Computed values

Task: estimate the vdW-DF-cx result for a neutral native Hf interstitial in HfZrSnS6 [P3m1, No. 156] (36-atom cell).
Answer: calculated energy gap between occupied and unoccupied states 0.000 eV